Computed values

Ba2BiSbO4Cl2 (space group Amm2), neutral O vacancy, 30-atom cell, from the pure elements by r²SCAN+D4 -> formation energy E$_{f}$ 4.14 eV
YRuBi (space group F$\bar{4}$3m), neutral Bi antisite on the Ru site, 24-atom cell, chemical potentials of the pure elements by PBE -> formation energy E$_{f}$ -0.55 eV
CdZnTe2 (space group P-4m2), neutral Te vacancy, 32-atom cell, from the pure elements by PBEsol -> formation energy E$_{f}$ 2.41 eV
Cu$_{2}$TlTe$_{2}$ (space group I4/mmm), neutral interstitial Cu, 25-atom cell, chemical potentials of the pure elements by r2SCAN -> formation energy E$_{f}$ 0.39 eV
GeSi$_{2}$O$_{6}$ (space group C2), neutral vacant O site (site 1 of 3), 36-atom cell, chemical potentials of the pure elements by SCAN (remark: doubtful: it includes the strain energy of another functional's geometry) -> formation energy E$_{f}$ 4.38 eV
Sc$_{2}$Ge$_{2}$Te$_{5}$ (space group P$\bar{3}$m1), neutral vacant Te site (next to 3 Ge and 3 Sc), 36-atom cell, chemical potentials of the pure elements by rev-vdW-DF2 -> formation energy E$_{f}$ 2.49 eV
Sc$_{2}$YInO$_{6}$ (space group R3), neutral interstitial In, 40-atom cell, chemical potentials of the pure elements by r2SCAN (remark: doubtful: it includes the strain energy of another functional's geometry) -> formation energy E$_{f}$ 6.88 eV
GaBP$_{2}$ (space group R3m), neutral Cu interstitial, +1.6% biaxial strain in the (0001) plane (cubic {111}), 28-atom supercell, referenced to the pure elements by PBE -> formation energy E$_{f}$ 1.89 eV
MnNiP (space group P$\bar{6}$2m), neutral Mn antisite on the Ni site, 27-atom cell, chemical potentials of the pure elements by PBE -> formation energy E$_{f}$ -0.14 eV
GeSiO4 (space group P21), neutral Si-on-Ge antisite, 24-atom cell, from the pure elements by PBEsol -> formation energy E$_{f}$ -3.53 eV
half-Heusler lanthanum platinum bismuthide (space group F$\bar{4}$3m), neutral vacant Pt site, 24-atom cell, chemical potentials of the pure elements by PBEsol -> formation energy E$_{f}$ 1.11 eV
In4P3As (space group Amm2), neutral In-on-P antisite (site 2 of 2), 32-atom cell, from the pure elements by MACE-MPA-0 (machine-learned potential) -> formation energy E$_{f}$ 1.56 eV
TiRuO$_{4}$ (space group P$\bar{4}$2$_{1}$m), neutral Ti antisite on the Ru site, 24-atom cell, chemical potentials of the pure elements by MACE-MPA-0 (machine-learned potential) -> formation energy E$_{f}$ -6.20 eV
CsCl-type TiZn, neutral vacant Ti site, 32-atom cell, Zn-rich growth conditions by WC (remark: doubtful: it includes the strain energy of another functional's geometry) -> formation energy E$_{f}$ 2.04 eV
In$_{4}$Ga$_{2}$P$_{3}$As$_{3}$ (space group P1), neutral As antisite on the Ga site (next to 1 As and 3 P), 24-atom cell, chemical potentials of the pure elements by LDA (remark: doubtful: it includes the strain energy of another functional's geometry) -> formation energy E$_{f}$ 1.67 eV
4H-metallic silver, neutral interstitial Ag, 36-atom cell, chemical potentials of the pure elements by MACE-MPA-0 (machine-learned potential) -> formation energy E$_{f}$ 3.29 eV
kalsilite (KAlSiO4) (space group P63), neutral Al interstitial, 42-atom cell, from the pure elements by PBEsol -> formation energy E$_{f}$ 3.28 eV
Ta2Nb3P5 (space group P-6m2), neutral P vacancy (site 3 of 3), 30-atom cell, from the pure elements by AM05 (remark: doubtful: it includes the strain energy of another functional's geometry) -> formation energy E$_{f}$ 4.20 eV
K$_{2}$As$_{2}$SnS$_{6}$ (space group P$\bar{3}$), neutral vacant K site, 33-atom cell, chemical potentials of the pure elements by PET-OMat-S (machine-learned potential) -> formation energy E$_{f}$ 2.83 eV
Hf$_{3}$Si$_{3}$P$_{8}$ (space group Imm2), neutral interstitial P, 28-atom cell, chemical potentials of the pure elements by PBE (remark: doubtful: it includes the strain energy of another functional's geometry) -> formation energy E$_{f}$ 1.30 eV
GeSi$_{2}$N$_{4}$ (space group Pm), neutral vacant N site (site 3 of 8), 28-atom cell, chemical potentials of the pure elements by PBEsol -> formation energy E$_{f}$ 5.53 eV
TaSnSe$_{4}$ (space group P$\bar{3}$m1), neutral vacant Sn site, 24-atom cell, chemical potentials of the pure elements by optB88-vdW (remark: doubtful: it includes the strain energy of another functional's geometry) -> formation energy E$_{f}$ 2.52 eV
PtSSe (space group P$\bar{3}$m1), neutral interstitial Pt, 24-atom cell, chemical potentials of the pure elements by vdW-DF-C09 (remark: doubtful: it includes the strain energy of another functional's geometry) -> formation energy E$_{f}$ 2.61 eV
In$_{5}$GaP$_{6}$ (space group P$\bar{4}$m2), neutral Ga antisite on the In site (site 1 of 3), 24-atom cell, chemical potentials of the pure elements by PBEsol -> formation energy E$_{f}$ -0.29 eV